Simulation summary

compound & space group & system & functional & bulk-to-surface increase in magnetic moment Δμ of the most strongly magnetic species [μ_B] \\
\hline
tetragonal ruthenium osmium oxide RuOs$_{2}$O$_{6}$ & P4$_{2}$/mnm, #136 & face: (1 1 0) & the study of a magnetic slab (r2SCAN) & -0.37 \\